{"formula": "VMo8", "sg": "I4/mmm, no. 139", "xc": "HSE06", "remark": "doubtful: it includes the strain energy of another functional's geometry", "ΔEf [eV/atom]": -0.05}
{"formula": "Sc2Ir", "sg": "Fd-3m, no. 227", "xc": "AM05", "remark": "doubtful: it includes the strain energy of another functional's geometry", "ΔEf [eV/atom]": -0.70}
{"formula": "Cr3W3Pt2", "sg": "R32, no. 155", "xc": "PBEsol", "ΔEf [eV/atom]": -0.02}
{"formula": "In2Sn7", "sg": "P-31m, no. 162", "xc": "LDA", "remark": "doubtful: it includes the strain energy of another functional's geometry", "ΔEf [eV/atom]": 0.04}
{"formula": "IrIn6Se2S", "sg": "P1, no. 1", "xc": "r²SCAN", "ΔEf [eV/atom]": -0.41}
{"formula": "Sr2Ca2S3O", "sg": "Imm2", "xc": "PBEsol", "ΔEf [eV/atom]": -2.26}
{"formula": "ordered TiTa0.5Nb0.5Se4", "sg": "Cm, no. 8", "xc": "HSE06", "remark": "doubtful: it includes the strain energy of another functional's geometry", "ΔEf [eV/atom]": -0.82}
{"formula": "V3AgS6", "sg": "R-3", "xc": "rMS-RPBEl", "remark": "doubtful: it includes the strain energy of another functional's geometry", "ΔEf [eV/atom]": -0.62}
{"formula": "Mg8Ga2SnPb", "sg": "I4/mmm, no. 139", "xc": "PET-OMat-S (machine-learned potential)", "ΔEf [eV/atom]": -0.09}